First-principles data

a slab model of the tetragonal HfO<sub>2</sub> (101) surface (P42/nmc, free-standing, 6 cation layers) (indexing cell 3.6 × 3.6 × 5.2 Å, adsorbates: none, defects per 45 Å² cell: 1 Ba_Hf and 1 V_O, dopant location: middle layers) was studied in r2SCAN+rVV10 (remark: not checked against measurements; includes the doped film's leaving its phase), where its solution energy (taking up rock-salt BaO and giving off monoclinic HfO2) equals 0.181 eV per Ba and its magnitude of the doping-induced change in the vacuum-level step equals 0.12 eV.